- (01-12) surface of α-AlF3 at its hexacoordinate site, reaction AlH2* + F* + H2(g) → AlH3* + HF(g) at a top Al atom (originally bonded to 6 F), surface area of 1.92 nm² per cell: HSE06-D3(BJ)//r2SCAN+rVV10 (remark: not checked against measurements) reaction energy of ligand uptake 2.05 eV
- free-standing (100) slab of polar orthorhombic (Pca21) Hf0.5Zr0.5O2 with 6 cation layers, polar axis c, Hf and Zr in alternate planes, 1×2 cell, bare, doped with 1 Ta for Hf and 1 N for O per 51 Å² cell, dopants in the middle layers: r2SCAN+rVV10 (remark: not checked against measurements; the doped film is only metastable) E_sol relative to monoclinic TaON (taken up) and monoclinic HfO2 (given off) 0.527 eV per Ta
- In-Ga-O in the amorphous phase (In:Ga at. ratio 1:1), In atom (neighbours O at 2.08, 2.15, 2.16, 2.22 and 2.44 Å; H at 1.82 Å; nearest metal Ga at 3.03 Å; 1.82 Å from the defect) at an O vacancy holding one H (charge -1; as H on metal; the missing O was bonded to 3 In and 1 Ga; nearest metals In at 1.6 Å, Ga at 1.7 Å, In at 2.4 Å, In at 2.4 Å and Ga at 3.6 Å): r²SCAN (remark: not checked against measurements; a learned potential made the glass; metals trap two of the electrons, and in HSE06 such forms are almost never as stable as charge +1; without the cell's charged background, about 0.2 eV higher per unit of positive charge; with the core hole its sign may differ) initial-state chemical shift of the In 1s binding energy from its mean in the defect-free film 0.19 eV, defect-induced initial-state shift in the In 1s binding energy of the same atom -0.04 eV
- Ni2Si (Pnma), solute In atoms, chemical potentials bounded by the elemental phases or spontaneous vacancy formation, competing compounds not considered: r²SCAN (remark: not checked against measurements) Ni-rich equilibrium activation enthalpy of interstitial diffusion, with its most stable site as the zero of energy 6.60 eV, Si-rich equilibrium activation enthalpy of interstitial diffusion, with its most stable site as the zero of energy 5.02 eV
- gas-phase proton-transfer reaction MoBr4 + H2O2 → Mo(OOH)Br3 + HBr: transition-state theory with Eckart tunneling on ωB97M-V//ωB97X-D3(BJ) (remark: this method missed its lab check on rates) log10 of the high-pressure-limit rate constant (cm³ molecule⁻¹ s⁻¹) at 100 °C -15.9, log10 of the high-pressure-limit rate constant (cm³ molecule⁻¹ s⁻¹) at 200 °C -15.5, log10 of the high-pressure-limit rate constant (cm³ molecule⁻¹ s⁻¹) at 300 °C -15.2, log10 of the high-pressure-limit rate constant (cm³ molecule⁻¹ s⁻¹) at 400 °C -14.9
- low quartz SiO2(0001) with 9.7 F per square nanometre, etch step (*O)SiF3 + Cl(g) → *O• + SiClF3(g) (Cl• breaking the last Si-O back bond, from the Si side; once the site has reacted with 1 HF), surface area of 1.44 nm² per cell: HSE06-D3(BJ)//r2SCAN+rVV10 (remark: this method missed its lab check on barriers; semilocal DFT tends to lower or remove radicals' barriers; without the halogen atom's spin-orbit coupling) transition state energy with respect to the separated reactants 1.47 eV
- wurtzite ZnO (P63mc), Co on Zn's site, net spin 4 μB at charge +1 and 3 μB at charge 0: DD-r2SCAN + one-dimensional multiphonon theory with HSE06 coupling (remark: other routes probably dominate; such values missed their lab check badly, and real capture can be far faster) direct MPE hole capture cross section at room temperature (initial charge 0) 3.9e-18 cm²
- reaction H2* + Cl* → HCl* + H* on Si-terminated NiSi2(111) precovered with 9.5 Cl per nm², in-plane cell area 1.15 nm²: r2SCAN+rVV10//rev-vdW-DF2 (remark: the same calculation in rev-vdW-DF2 missed its lab check on clean surfaces' barriers; the barrier may be too high, as the path starts above the reactants' lowest state; the surface itself rearranges; the layer rearranges into a higher form than its reference, and a lower one may exist; DFT didn't follow the whole path) ΔETS relative to the clean surface (gas-phase reference for both) 1.89 eV
- reaction cyclo[CH2CH2CHCHCH]* → CpH* + H* on Al/Cu-terminated η2-CuAl(001) (axes b < c < a): harmonic transition-state theory on r2SCAN+rVV10//rev-vdW-DF2 (remark: the same calculation in rev-vdW-DF2 missed its lab check on barriers) decadic logarithm of the forward rate coefficient in s⁻¹ at 200 °C 2.7, decadic logarithm of the forward rate coefficient in s⁻¹ at 300 °C 4.6, decadic logarithm of the forward rate coefficient in s⁻¹ at 400 °C 5.9, log10 of the backward rate constant in site⁻¹ s⁻¹ at 300 °C and unit coverages 4.2
- the reaction Ru(PhEt)(chd)* → Ru(chd)* + PhEt* on Ru(10-15) precovered with 1.2 PhEt per nm², 1.69 nm² cell, PhEt: ethylbenzene, chd: 1,3-cyclohexadiene: harmonic transition-state theory on r2SCAN+rVV10//rev-vdW-DF2 (remark: the same calculation in rev-vdW-DF2 missed its lab check on clean surfaces' barriers; an adsorbate's ring lies on the surface, and has nearly left its metal; the saddle has no imaginary mode on a rigid slab; may be too fast, as any rise to the separated fragments isn't counted) decadic logarithm of the forward rate coefficient in s⁻¹ at 200 °C 6.7, decadic logarithm of the forward rate coefficient in s⁻¹ at 300 °C 7.9, decadic logarithm of the forward rate coefficient in s⁻¹ at 400 °C 8.7
- interstitial C near the interface of nitrided SiO2 on the polar faces of 4H-SiC, 0.6 Å into the amorphous SiO2 from interface 2, the C face, (000-1), of 4H-SiC against nitrided SiO2, bonded to 1 C + 3 Si at charge +2, bonded to 1 C + 2 Si at charge -4: HISS (remark: one site in one model; one charge is only metastable; includes a wider rearrangement of the stack; its rebonding leaves an atom further out short of a bond; the defect moves or rebonds away from this site; not converged with the cell's size; the same calculation in HSE06 missed its lab check) thermodynamic transition level ε(-1/-3) relative to the 4H-SiC valence band maximum 3.98 eV, thermodynamic transition level ε(-2/-3) relative to the 4H-SiC valence band maximum 3.80 eV, thermodynamic transition level ε(-3/-4) relative to the 4H-SiC valence band maximum 4.86 eV
- bulk ZnF2 (P42/mnm), etch reaction ZnF2(s) + N2H4(g) → ZnF2(N2H4)(g): HSE06-D3(BJ)//r2SCAN+rVV10 (remark: only r2SCAN+rVV10 has a lab check's verdict) overall ΔE per removed atom 1.55 eV
- amorphous In-Ga-Zn oxide (In:Ga:Zn = 1:4:1), Ga atom (with a share of the trapped electrons; neighbours O at 1.88, 1.92 and 1.94 Å; nearest metal Ga at 2.56 Å; 1.84 Å from the defect) at an O vacancy holding one H (charge -1; as H on metal; the missing O was bonded to 3 Ga and 1 Zn; nearest metals Ga at 1.5 Å, Ga at 1.8 Å, Zn at 2.2 Å, Ga at 2.4 Å and Zn at 3.4 Å): r²SCAN (remark: such values missed their lab check; a learned potential made the glass; it may ionize in a larger cell; metals trap two of the electrons, and in HSE06 such forms are almost never as stable as charge +1) ⁷¹Ga quadrupole coupling constant (C_Q) 26.1 MHz, asymmetry parameter η of the electric field gradient tensor 0.54
- (2×1) Si0.5Ge0.5(100) with one chlorine atom chemisorbed on each atom of the surface dimers, etch step (*Ge)(*Si)GeCl2 + H(g) → (*Ge)GeHCl2 + *Si• (H• breaking the Ge-Si back bond, from the Ge side; once the site has reacted with 1 Cl2), at a site with one Ge that starts bonded to Cl at 2.18, Cl at 2.27, Si at 2.44 and Ge at 2.52 Å, whose 2.44 Å bond breaks, 1.22 nm² cell: r2SCAN+rVV10 (remark: includes the strain of a crowded layer; one random arrangement of the alloy) Δμ⊥ per cell (initial surface → TS, outward positive) 0.01 e Å, Hirshfeld partial charge on the reacting silicon in the transition state 0.00 e, Hirshfeld partial charge on the reacting germanium in the transition state 0.22 e, Hirshfeld partial charge on the reacting hydrogen in the transition state -0.01 e, outward supercell dipole with surface-bound products minus that of the starting surface 0.02 e Å
- bare tungsten (110) substrate, band of the C-C stretch of CH bonded to two C and W (mixed with the bend of CH bonded to two C and W; bend of CH bonded to two C and two W; the 3rd highest in wavenumber of 3 such; one mode per cell) at the reacting site after the step aniline → NHPh* + H* (aniline dissociates at a bond to H), in-plane cell area of 1.1 nm²: rev-vdW-DF2 (remark: the product may have lower forms) average length of the bonds undergoing the stretching vibration 1.456 Å
- isolated slab with 8 metal-atom layers built from bulk P21/c ZrO2 in the (011) orientation, with 1 × (3 O → 2 N) substitution on each surface per 38 Å² cell: HSE06 on r2SCAN+rVV10 geometries (remark: not checked against measurements; the k-mesh can miss a band edge) EA (average of both surfaces) 1.20 eV